Relaxed structures from a DFT study of an O vacancy holding one H in amorphous Al-Sn-Zn oxide (Al:Sn:Zn = 1:2:4)

They can include metastable forms and reference structures, such as a clean host or a free molecule. Learned potentials proposed many of the starting structures, and made any amorphous part.

A periodic cell (Al10HO94Sn20Zn40, charge +1), relaxed in HSE06:
165
Lattice="12.6336 0 0 0 12.6336 0 0 0 12.6336" pbc="T T T"
O 12.518 12.134 0.221
Al 7.234 10.652 0.319
O 2.649 10.918 0.383
O 4.772 6.672 0.51
O 4.723 0.225 0.643
O 4.745 3.557 0.637
O 10.467 6.566 0.646
Zn 8.194 0.897 0.659
O 1.844 1.414 0.734
O 7.753 5.157 0.734
O 5.719 9.869 0.752
O 1.271 7.391 0.907
Sn 6.702 3.386 1.065
Sn 9.963 8.508 1.072
O 0.801 4.314 1.198
Zn 1.902 9.102 1.19
O 11.553 2.138 1.519
Sn 1.4 12.136 1.549
Zn 4.153 1.865 1.586
Zn 10.128 3.565 1.637
Zn 4.375 5.153 1.639
Zn 4.959 8.203 1.568
Sn 4.336 11.07 1.594
O 7.771 11.825 1.577
O 8.464 2.548 1.808
O 10.51 10.207 1.967
Sn 0.952 2.565 2.149
Zn 1.504 5.908 2.07
O 0.71 10.331 2.134
H 11.303 1.549 2.25
O 8.502 7.936 2.248
Zn 7.282 6.426 2.306
O 3.482 9.283 2.389
O 5.967 2.081 2.678
O 6.169 4.74 2.715
O 2.857 2.599 2.804
O 3.08 12.135 2.78
O 0.502 0.665 2.933
Zn 6.613 0.239 3.046
Sn 9.444 11.663 3.014
O 5.949 7.644 3.132
O 11.301 8.108 3.059
Al 11.982 9.825 3.115
O 5.626 11.153 3.218
O 3.388 5.403 3.329
O 10.293 3.892 3.57
O 1.155 6.537 3.844
Zn 6.589 9.448 3.771
Zn 9.058 2.211 3.923
Al 6.09 3.412 3.899
O 0.657 3.529 3.903
Zn 9.316 8.282 4.048
Zn 2.463 9.32 4.09
O 11.408 11.223 4.14
O 8.473 10.135 4.195
Al 12.094 0.224 4.274
Zn 4.974 6.45 4.316
O 7.961 0.68 4.413
Sn 2.783 3.684 4.427
Zn 4.214 11.926 4.41
O 11.096 1.651 4.457
O 0.528 9.276 4.564
Al 11.694 3.401 4.692
O 7.635 3.67 4.741
Zn 9.41 5.152 4.726
Sn 12.226 7.334 4.729
O 8.39 6.728 4.912
O 4.713 3.3 4.952
Al 2.255 6.52 5.217
O 3.556 7.701 5.206
O 5.352 0.465 5.355
O 11.453 5.413 5.36
O 3.507 10.454 5.441
O 10.732 8.32 5.563
O 6.203 8.805 5.642
O 0.419 12.423 5.686
Al 7.029 0.587 5.905
O 2.291 2.255 5.875
O 2.685 4.999 5.934
O 5.91 5.696 5.958
Zn 12.043 10.595 5.959
Zn 4.219 1.779 6.129
Zn 8.465 10.447 6.161
O 0.978 7.128 6.3
O 12.155 3.075 6.441
Sn 7.22 7.237 6.509
Sn 4.471 9.002 6.61
O 9.57 3.833 6.665
Sn 7.474 4.054 6.728
Sn 0.738 1.321 6.919
O 7.26 2.046 6.877
Zn 2.371 11 6.908
O 7.46 11.868 6.89
O 10.323 10.65 7.026
O 8.44 8.675 7.222
Sn 11.344 4.839 7.358
Zn 2.154 3.932 7.471
Sn 10.428 8.602 7.482
Al 1.238 8.199 7.625
O 2.675 9.193 7.556
O 12.524 9.347 7.617
Zn 10.265 2.147 7.679
Zn 4.787 5.514 7.676
O 7.913 5.801 7.754
O 2.019 12.518 7.831
O 5.276 7.483 7.859
O 11.735 0.808 8.029
O 4.369 1.729 8.001
O 10.915 6.673 8.016
O 5.289 10.045 8.24
O 6.135 3.996 8.335
O 0.546 4.855 8.313
Zn 6.219 2.009 8.514
O 1.577 2.319 8.497
Zn 6.672 11.405 8.583
Zn 10.214 11.765 8.638
O 3.291 4.874 8.821
O 10.887 3.689 9.034
Sn 3.083 0.932 9.213
O 9.271 1.374 9.209
O 1.337 7.478 9.184
Al 5.5 8.621 9.283
Zn 0.104 3.125 9.524
O 10.547 8.857 9.493
Zn 12.455 9.908 9.479
O 8.558 10.933 9.541
O 6.517 0.547 9.645
Zn 7.194 5.304 9.574
Zn 12.451 0.429 9.887
Sn 1.588 5.62 9.909
Zn 11.002 6.88 9.945
O 7.047 8.39 9.94
Zn 4.508 3.949 10.157
O 11.484 11.436 10.15
O 4.058 12.132 10.334
Sn 8.747 9.093 10.432
Zn 8.327 0.058 10.486
O 1.627 0.555 10.583
Sn 9.862 2.71 10.606
O 5.527 5.527 10.586
O 4.391 8.282 10.583
Zn 2.45 8.397 10.552
O 4.02 2.164 10.74
O 8.504 4.238 10.66
O 9.212 7.019 10.789
O 1.245 9.89 10.797
O 11.779 2.026 10.925
O 1.334 3.833 10.939
O 12.388 6.022 10.974
Zn 2.424 11.409 11.141
O 2.757 6.415 11.257
Sn 5.47 0.561 11.411
Al 4.494 6.685 11.421
Zn 2.166 2.21 11.657
O 6.933 11.794 11.695
O 9.495 1.073 11.881
Zn 12.052 10.561 11.982
Sn 9.2 5.539 12.091
Zn 12.474 4.379 12.166
O 11.318 8.866 12.249
O 6.781 1.923 12.282
O 10.503 3.981 12.338
O 8.546 9.526 12.407
Zn 11.352 0.918 12.514
Zn 12.343 7.229 12.538

A periodic cell (Al10HO94Sn20Zn40, charge +1), relaxed in r2SCAN:
165
Lattice="12.6336 0 0 0 12.6336 0 0 0 12.6336" pbc="T T T"
O 12.534 12.169 0.178
Al 7.243 10.629 0.343
O 2.661 10.947 0.379
Zn 8.065 0.829 0.548
O 4.456 3.598 0.632
O 10.458 6.532 0.641
O 4.729 6.621 0.578
O 4.806 0.229 0.655
O 2.021 1.411 0.748
O 5.71 9.848 0.73
O 7.796 5.013 0.827
O 1.21 7.516 0.809
Sn 6.404 3.522 0.925
O 11.916 2.474 1.125
O 1.12 4.419 1.135
Sn 9.98 8.476 1.097
Zn 1.895 9.185 1.125
Zn 3.982 1.783 1.498
Sn 1.391 12.177 1.547
Zn 4.94 8.191 1.582
Sn 4.348 11.067 1.6
O 7.765 11.796 1.619
Zn 10.359 3.481 1.658
Zn 4.1 5.182 1.73
O 9.022 2.013 1.978
Zn 1.35 6.06 1.986
O 10.511 10.209 1.957
H 9.654 1.266 2.116
Sn 1.002 2.639 2.121
O 0.72 10.371 2.153
Zn 7.263 6.409 2.338
O 8.509 7.882 2.275
O 3.465 9.285 2.385
O 6.183 2.182 2.55
O 6.039 4.8 2.686
O 2.912 2.622 2.84
O 3.103 12.184 2.77
O 0.484 0.732 2.898
O 11.317 8.117 3.049
Sn 9.428 11.623 3.049
Zn 6.625 0.273 3.05
O 5.962 7.679 3.143
Al 11.985 9.845 3.116
O 5.638 11.158 3.226
O 10.355 3.948 3.544
O 3.412 5.472 3.553
Al 6.13 3.441 3.848
O 1.173 6.619 3.773
Zn 6.581 9.463 3.793
O 0.701 3.584 3.907
Zn 9.142 2.219 4.118
Zn 9.305 8.256 4.072
Zn 2.448 9.317 4.082
O 11.393 11.253 4.13
Al 12.071 0.279 4.227
O 8.472 10.109 4.22
Zn 5.052 6.467 4.342
O 8.012 0.643 4.425
Zn 4.196 11.929 4.406
Sn 2.813 3.655 4.494
O 11.094 1.702 4.55
O 0.517 9.317 4.587
Al 11.741 3.46 4.697
O 7.683 3.684 4.683
Zn 9.429 5.192 4.659
Sn 12.253 7.349 4.748
O 4.782 3.26 4.938
O 8.365 6.715 4.936
Al 2.349 6.47 5.099
O 5.408 0.486 5.23
O 3.6 7.719 5.197
O 11.472 5.416 5.359
O 3.492 10.469 5.438
O 10.711 8.3 5.555
O 0.424 12.437 5.633
O 6.228 8.82 5.669
Al 7.046 0.564 5.897
O 2.336 2.196 5.876
O 2.73 4.995 6.007
O 5.937 5.66 5.971
Zn 12.066 10.64 5.96
Zn 4.263 1.737 6.105
O 1.058 7.102 6.247
Zn 8.458 10.428 6.187
O 12.236 3.117 6.442
O 9.575 3.787 6.626
Sn 7.221 7.24 6.572
Sn 4.468 9.007 6.616
Sn 7.467 4.058 6.704
Sn 0.729 1.312 6.905
O 7.258 2.042 6.852
Zn 2.316 10.974 6.887
O 7.438 11.846 6.902
O 10.336 10.66 7.013
O 8.451 8.682 7.271
Sn 11.337 4.822 7.361
Zn 2.116 3.948 7.503
Sn 10.458 8.608 7.488
Zn 4.715 5.484 7.609
Al 1.261 8.146 7.617
O 2.675 9.182 7.569
O 12.539 9.31 7.613
Zn 10.238 2.126 7.659
O 7.93 5.773 7.791
O 5.287 7.448 7.865
O 1.94 12.46 7.855
O 11.708 0.797 8.006
O 4.432 1.537 7.957
O 10.92 6.663 8.008
O 6.084 3.969 8.329
O 5.29 10.022 8.273
O 0.529 4.838 8.352
Zn 6.243 1.989 8.514
O 1.599 2.307 8.489
Zn 6.673 11.368 8.598
Zn 10.229 11.79 8.617
O 3.291 4.864 8.851
O 10.848 3.672 9.015
Sn 3.073 0.881 9.187
O 9.246 1.334 9.173
O 1.337 7.448 9.2
Al 5.488 8.585 9.309
Zn 0.081 3.091 9.519
O 10.577 8.82 9.51
Zn 12.465 9.858 9.5
O 8.553 10.899 9.532
O 6.548 0.526 9.65
Zn 7.154 5.286 9.572
Zn 12.447 0.395 9.897
Zn 10.995 6.816 9.935
Sn 1.554 5.586 9.968
O 7.038 8.363 9.971
Zn 4.527 3.923 10.107
O 11.479 11.403 10.13
O 4.06 12.079 10.336
Sn 8.763 9.055 10.444
Zn 8.38 0.013 10.465
O 1.629 0.538 10.589
Sn 9.828 2.688 10.593
O 4.381 8.216 10.608
Zn 2.434 8.358 10.604
O 4.052 2.133 10.703
O 8.425 4.204 10.65
O 5.547 5.456 10.696
O 9.199 6.976 10.772
O 1.243 9.857 10.824
O 11.748 1.981 10.853
O 1.31 3.77 10.95
O 12.346 5.933 10.988
Zn 2.402 11.382 11.129
O 2.731 6.378 11.316
Sn 5.457 0.55 11.379
Al 4.469 6.629 11.473
Zn 2.189 2.2 11.643
O 6.997 11.866 11.77
O 9.488 1.05 11.881
Zn 11.987 10.587 12.002
Sn 9.176 5.494 12.087
O 11.276 8.874 12.217
O 6.755 2.022 12.274
O 10.448 3.954 12.286
Zn 12.475 4.177 12.281
Zn 12.301 7.219 12.439
O 8.532 9.496 12.428
Zn 11.387 1.018 12.58

A periodic cell (Al10HO94Sn20Zn40, charge +1), relaxed in HSE06:
165
Lattice="12.6336 0 0 0 12.6336 0 0 0 12.6336" pbc="T T T"
O 12.531 12.177 0.189
Al 7.232 10.655 0.32
O 2.656 10.968 0.387
Zn 8.072 0.828 0.512
O 4.797 0.235 0.647
O 4.715 6.636 0.565
O 10.453 6.561 0.638
O 4.478 3.607 0.656
O 5.701 9.883 0.717
O 2.002 1.413 0.762
O 7.796 4.994 0.831
O 1.197 7.528 0.799
Sn 6.412 3.512 0.946
O 11.911 2.463 1.143
Sn 9.958 8.493 1.071
Zn 1.899 9.188 1.142
O 1.094 4.408 1.154
Zn 3.966 1.797 1.49
Zn 4.957 8.21 1.56
Sn 4.339 11.083 1.598
O 7.778 11.797 1.593
Sn 1.384 12.177 1.556
Zn 10.357 3.456 1.681
Zn 4.133 5.197 1.742
O 9.016 1.994 1.98
Zn 1.305 6.069 1.968
O 10.51 10.185 1.965
H 9.634 1.249 2.132
Sn 0.987 2.632 2.134
O 0.709 10.373 2.139
O 8.513 7.885 2.25
Zn 7.275 6.407 2.363
O 3.475 9.299 2.377
O 6.191 2.186 2.551
O 6.054 4.793 2.697
O 2.889 2.62 2.844
O 3.098 12.176 2.772
O 0.483 0.723 2.907
Zn 6.675 0.259 2.998
O 5.959 7.682 3.128
O 11.327 8.102 3.063
Al 11.996 9.824 3.113
Sn 9.446 11.6 3.051
O 5.639 11.177 3.212
O 10.353 3.927 3.565
O 3.417 5.459 3.562
O 1.171 6.594 3.768
Zn 6.585 9.465 3.79
Al 6.131 3.433 3.858
O 0.691 3.557 3.919
Zn 9.336 8.242 4.049
Zn 9.129 2.197 4.132
Zn 2.48 9.3 4.1
O 11.416 11.231 4.121
Al 12.067 0.265 4.23
O 8.48 10.091 4.21
Zn 5.055 6.466 4.341
O 7.936 0.674 4.438
Zn 4.205 11.918 4.407
Sn 2.809 3.639 4.495
O 11.081 1.678 4.551
O 0.536 9.295 4.572
Al 11.732 3.428 4.705
O 7.671 3.688 4.702
Zn 9.451 5.166 4.716
Sn 12.273 7.339 4.744
O 4.769 3.225 4.923
O 8.374 6.705 4.908
Al 2.36 6.443 5.077
O 3.599 7.705 5.195
O 5.336 0.41 5.401
O 11.489 5.406 5.369
O 3.517 10.441 5.453
O 10.735 8.264 5.556
O 0.4 12.444 5.649
O 6.226 8.789 5.661
Al 7.012 0.558 5.918
O 2.311 2.211 5.898
Zn 12.086 10.609 5.938
O 2.723 4.975 5.993
O 5.947 5.66 5.967
Zn 4.24 1.752 6.157
O 1.074 7.092 6.228
Zn 8.477 10.421 6.175
O 12.204 3.086 6.454
Sn 7.242 7.225 6.539
O 9.569 3.81 6.626
Sn 4.481 8.975 6.612
Sn 7.464 4.058 6.707
O 7.23 2.051 6.849
Sn 0.712 1.303 6.915
Zn 2.399 10.964 6.943
O 7.486 11.854 6.908
O 10.358 10.613 6.991
O 8.469 8.659 7.232
Sn 11.347 4.816 7.354
Zn 2.122 3.926 7.503
Sn 10.465 8.576 7.473
Zn 4.738 5.484 7.633
Al 1.273 8.129 7.596
O 2.696 9.154 7.572
O 12.548 9.282 7.605
Zn 10.236 2.135 7.689
O 7.928 5.778 7.768
O 1.995 12.488 7.832
O 5.296 7.444 7.86
O 11.686 0.775 8.014
O 4.365 1.735 8.033
O 10.911 6.644 8.002
O 6.114 3.992 8.33
O 0.532 4.842 8.34
O 5.292 10.011 8.253
Zn 6.237 2 8.514
O 1.551 2.292 8.498
Zn 6.683 11.359 8.58
Zn 10.275 11.688 8.607
O 3.279 4.862 8.849
O 10.849 3.702 9.016
Sn 3.06 0.912 9.205
O 9.169 1.462 9.193
O 1.344 7.439 9.178
Al 5.507 8.581 9.293
Zn 0.07 3.117 9.522
O 10.559 8.812 9.486
Zn 12.494 9.818 9.493
O 8.589 10.921 9.544
O 6.508 0.519 9.636
Zn 7.164 5.28 9.574
Zn 12.432 0.408 9.894
Zn 10.957 6.792 9.926
O 7.064 8.411 9.938
Sn 1.548 5.59 9.955
Zn 4.499 3.923 10.113
O 11.521 11.379 10.116
O 4.047 12.108 10.328
Zn 8.37 0.066 10.418
Sn 8.779 9.071 10.444
O 1.619 0.544 10.585
Sn 9.831 2.729 10.608
O 4.409 8.212 10.595
Zn 2.463 8.353 10.557
O 4.037 2.134 10.749
O 8.45 4.247 10.671
O 5.538 5.454 10.685
O 11.736 1.998 10.846
O 9.191 6.996 10.812
O 1.272 9.847 10.811
O 1.303 3.788 10.95
O 12.347 5.954 10.977
Zn 2.399 11.395 11.136
O 2.735 6.386 11.284
Sn 5.445 0.562 11.377
Al 4.47 6.627 11.461
Zn 2.16 2.2 11.653
O 6.997 11.9 11.757
O 9.494 1.078 11.864
Zn 11.989 10.606 11.99
Sn 9.176 5.508 12.116
O 11.249 8.901 12.204
O 6.742 2.034 12.279
O 10.45 3.975 12.304
Zn 12.476 4.204 12.285
Zn 12.293 7.259 12.415
O 8.521 9.515 12.412
Zn 11.391 1.033 12.576

A periodic cell (Al10HO94Sn20Zn40, charge +1), relaxed in r2SCAN:
165
Lattice="12.6336 0 0 0 12.6336 0 0 0 12.6336" pbc="T T T"
O 12.411 12.155 0.14
O 8.372 9.177 0.233
O 2.61 11.121 0.313
O 4.754 3.638 0.47
O 10.493 6.554 0.496
O 1.141 7.649 0.476
Zn 8.17 0.825 0.593
O 2.028 1.493 0.621
O 4.736 6.592 0.577
Al 7.304 10.587 0.58
O 4.753 0.205 0.706
O 7.68 5.181 0.751
Zn 1.8 9.32 0.806
O 5.713 9.871 0.856
O 1.044 4.629 0.985
O 11.88 2.494 1.079
Sn 6.725 3.373 1.071
Zn 4.069 1.899 1.389
Sn 9.98 8.278 1.393
Sn 1.318 12.302 1.447
Zn 10.261 3.397 1.513
Zn 4.824 8.161 1.605
Sn 4.256 11.05 1.605
O 8.503 2.493 1.766
Zn 4.202 5.114 1.761
Zn 1.234 6.322 1.798
Sn 1.024 2.832 1.906
O 7.995 11.813 1.851
O 0.723 10.448 2.094
O 3.33 9.287 2.234
Zn 7.173 6.338 2.333
O 10.066 9.975 2.434
O 2.983 2.983 2.545
O 5.911 2.069 2.575
O 6.05 4.671 2.702
O 8.881 7.224 2.705
O 11.68 8.194 2.671
O 0.712 0.983 2.847
Al 11.843 10.094 2.942
O 2.928 11.963 2.902
Zn 6.513 0.264 3.03
O 5.926 7.616 3.15
O 11.248 11.906 3.105
O 5.551 11.148 3.234
O 10.32 4.192 3.281
Sn 9.222 11.479 3.53
O 3.474 5.525 3.579
O 1.268 6.909 3.588
O 0.681 3.693 3.701
Zn 2.101 10.07 3.707
Zn 9.059 2.417 3.849
Al 12.009 0.607 3.92
Al 5.98 3.322 3.874
Zn 6.265 9.407 3.895
O 10.97 1.971 4.203
Zn 9.53 5.619 4.184
O 8.147 0.506 4.272
Sn 2.718 3.634 4.392
Zn 8.93 8.266 4.386
O 8.08 10.007 4.415
Al 11.693 3.681 4.464
Zn 5.117 6.365 4.483
Sn 12.274 7.557 4.549
O 0.124 9.76 4.54
Zn 4.229 11.942 4.503
O 7.558 3.485 4.632
Al 2.372 6.499 4.934
O 5.535 0.606 5.039
O 4.652 3.277 4.991
H 10.046 11.426 5.123
O 11.468 5.535 5.152
O 8.249 6.585 5.155
O 10.633 8.318 5.411
O 3.413 10.425 5.378
O 0.029 12.602 5.447
O 3.758 7.433 5.499
O 2.369 1.978 5.592
Al 7.146 0.543 5.804
O 2.308 4.945 5.791
O 6.191 8.753 5.789
Zn 11.758 10.897 5.934
O 1.048 7.281 6.019
Zn 4.298 1.721 6.121
O 5.948 5.523 6.143
O 12.313 3.224 6.174
O 9.643 3.721 6.52
Zn 8.064 10.267 6.473
Sn 7.573 4.019 6.613
Sn 0.725 1.41 6.706
Sn 4.408 8.912 6.677
O 7.563 1.93 6.784
Sn 7.178 7.129 6.777
Zn 2.293 10.96 6.873
O 7.172 11.836 6.904
Sn 11.332 4.783 7.175
O 10.2 10.601 7.177
O 8.481 8.567 7.298
Zn 2.123 4.1 7.44
Sn 10.498 8.541 7.429
Al 1.231 8.144 7.497
Zn 10.096 2.111 7.644
O 2.628 9.202 7.579
O 12.495 9.268 7.559
O 1.837 12.507 7.7
O 4.63 0.88 7.796
O 11.768 1.112 7.927
Zn 4.886 5.364 7.895
O 8.02 5.65 7.878
O 10.909 6.608 7.852
O 5.551 7.44 8.082
O 1.761 2.366 8.299
O 6.275 3.717 8.261
O 0.474 4.841 8.284
O 5.173 10.011 8.254
Zn 5.77 11.844 8.318
Zn 6.942 1.909 8.648
O 3.246 4.99 8.733
Zn 10.357 11.164 8.948
O 10.79 3.783 8.976
Sn 3.11 0.898 9.056
O 1.356 7.47 9.096
O 8.976 1.551 9.194
Zn 0.057 3.112 9.361
Al 5.762 8.743 9.389
Zn 7.165 5.049 9.535
O 10.653 8.734 9.496
Zn 12.512 0.44 9.63
Zn 0.079 9.524 9.555
O 6.605 0.378 9.727
Zn 10.885 6.619 9.761
Sn 1.603 5.613 9.868
O 11.992 11.293 9.922
O 7.321 9.101 9.997
O 4.107 12.042 10.258
O 1.668 0.542 10.438
Zn 2.693 8.302 10.451
Sn 9.855 2.75 10.562
O 4.652 8.211 10.643
Zn 8.397 12.595 10.556
O 11.752 1.941 10.691
O 4.069 2.039 10.691
O 5.587 5.399 10.659
O 9.118 6.911 10.694
O 9.481 10.987 10.675
O 1.263 3.801 10.838
O 8.349 4.13 10.76
O 1.501 9.705 10.83
O 12.353 6.046 10.866
Sn 9.051 8.988 10.883
Zn 2.392 11.38 11.011
Zn 4.822 3.737 11.088
O 2.841 6.393 11.19
Sn 5.477 0.454 11.435
Zn 2.103 2.191 11.471
Al 4.567 6.617 11.457
Zn 11.443 10.861 11.773
O 9.529 1.141 11.889
O 7.085 11.885 12.04
Zn 12.455 4.434 12.134
Sn 9.126 5.495 12.079
O 6.717 1.955 12.234
O 10.501 4.022 12.166
Zn 12.169 7.468 12.192
O 10.923 9.038 12.242
Zn 11.443 1.106 12.472

A periodic cell (Al10HO94Sn20Zn40, charge +1), relaxed in HSE06:
165
Lattice="12.6336 0 0 0 12.6336 0 0 0 12.6336" pbc="T T T"
O 8.349 9.275 0.118
O 12.334 12.158 0.174
O 2.576 11.119 0.327
O 4.746 3.658 0.513
O 4.736 6.619 0.52
O 10.458 6.62 0.53
Zn 8.152 0.859 0.568
O 1.942 1.46 0.639
O 1.064 7.635 0.551
Al 7.277 10.635 0.55
O 4.733 0.216 0.695
O 7.685 5.17 0.723
Zn 1.781 9.294 0.836
O 5.684 9.918 0.808
O 1.021 4.537 1.016
Sn 6.725 3.39 1.089
O 11.811 2.468 1.162
Sn 9.921 8.409 1.312
Zn 4.076 1.908 1.416
Sn 1.273 12.264 1.444
Zn 4.83 8.192 1.544
Zn 10.23 3.438 1.557
Sn 4.229 11.066 1.597
O 8.482 2.505 1.748
Zn 4.253 5.177 1.75
Zn 1.222 6.24 1.788
O 7.964 11.828 1.842
Sn 0.968 2.752 1.956
O 0.671 10.434 2.089
O 3.323 9.292 2.207
O 10.169 10.193 2.165
Zn 7.172 6.361 2.308
O 8.679 7.502 2.516
O 5.903 2.096 2.576
O 2.912 2.833 2.602
O 6.076 4.683 2.697
O 11.505 8.225 2.785
O 0.597 0.874 2.853
O 2.899 11.931 2.906
Zn 6.476 0.272 3.017
Al 11.842 10.042 2.995
O 5.837 7.58 3.108
O 5.536 11.136 3.204
O 10.3 4.075 3.399
O 3.449 5.468 3.548
Sn 9.158 11.427 3.508
O 1.222 6.821 3.584
O 11.251 11.678 3.611
O 0.67 3.603 3.749
Zn 2.117 10.04 3.711
Zn 6.277 9.35 3.83
Zn 9.059 2.356 3.861
Al 5.998 3.346 3.877
Al 12.042 0.511 4.084
O 8.085 0.577 4.198
O 10.985 1.86 4.33
Zn 9.02 8.14 4.299
O 8.106 9.869 4.272
Sn 2.729 3.59 4.394
Al 11.707 3.565 4.531
Zn 5.083 6.364 4.477
O 0.255 9.637 4.537
Zn 4.232 11.906 4.493
O 7.567 3.536 4.649
Zn 9.51 5.278 4.625
Sn 12.275 7.502 4.555
Al 2.349 6.45 4.922
O 5.514 0.585 5.046
O 4.666 3.273 4.983
O 8.239 6.548 5.097
O 11.505 5.485 5.205
H 9.506 11.57 5.241
O 10.664 8.283 5.409
O 3.446 10.41 5.419
O 3.712 7.413 5.476
O 2.393 1.976 5.64
O 0.172 12.557 5.571
O 6.16 8.687 5.715
Al 7.145 0.565 5.765
O 2.311 4.903 5.774
O 1.037 7.216 6.026
Zn 12.011 10.778 5.989
Zn 4.325 1.719 6.138
O 5.948 5.536 6.138
O 12.307 3.179 6.248
Zn 8.279 10.375 6.315
O 9.627 3.833 6.488
Sn 7.516 4.039 6.633
Sn 4.418 8.886 6.633
Sn 7.192 7.166 6.719
Sn 0.801 1.395 6.79
O 7.529 1.958 6.756
O 7.221 11.84 6.841
Zn 2.412 10.947 6.975
O 10.321 10.598 7.088
Sn 11.384 4.797 7.202
O 8.506 8.614 7.179
Sn 10.504 8.537 7.398
Zn 2.151 4.12 7.457
Al 1.245 8.115 7.473
O 12.534 9.272 7.517
O 2.663 9.137 7.588
Zn 10.166 2.161 7.653
O 4.669 0.911 7.832
O 7.991 5.695 7.845
O 1.932 12.504 7.77
Zn 4.896 5.433 7.915
O 10.917 6.615 7.851
O 11.837 1.134 7.993
O 5.561 7.467 8.029
O 5.16 10.032 8.195
O 1.825 2.378 8.335
O 6.287 3.743 8.282
O 0.492 4.845 8.304
Zn 5.836 11.847 8.257
Zn 6.947 1.913 8.63
O 3.225 5.094 8.713
O 10.811 3.769 8.946
Zn 10.417 11.167 8.876
Sn 3.163 0.914 9.101
O 1.289 7.487 9.094
O 8.994 1.616 9.172
Al 5.766 8.769 9.323
Zn 0.088 3.11 9.368
O 10.639 8.762 9.436
Zn 7.192 5.087 9.533
Zn 0.115 9.53 9.531
O 6.612 0.389 9.721
Zn 12.536 0.447 9.707
Zn 10.887 6.668 9.76
Sn 1.593 5.643 9.878
O 7.333 9.101 9.896
O 12.011 11.289 9.916
O 4.127 12.064 10.289
Zn 2.723 8.333 10.356
Zn 8.406 -0.001 10.52
O 1.7 0.568 10.463
Sn 9.865 2.784 10.563
O 5.576 5.406 10.631
O 4.672 8.218 10.577
O 9.463 11.015 10.556
O 11.757 1.986 10.728
O 4.082 2.053 10.72
O 8.411 4.195 10.735
O 9.134 6.951 10.71
O 1.286 3.829 10.841
Sn 9.037 9.031 10.81
O 1.544 9.721 10.795
O 12.341 6.048 10.871
Zn 2.413 11.396 11.027
Zn 4.883 3.732 11.149
O 2.828 6.453 11.17
Sn 5.483 0.481 11.432
Al 4.563 6.638 11.407
Zn 2.107 2.207 11.508
Zn 11.415 10.872 11.756
O 9.509 1.177 11.859
O 7.09 11.957 12.043
Zn 12.463 4.422 12.133
Sn 9.144 5.537 12.093
O 6.676 2.02 12.212
O 10.499 4.052 12.198
Zn 12.125 7.451 12.22
O 10.893 9.043 12.154
Zn 11.411 1.136 12.498
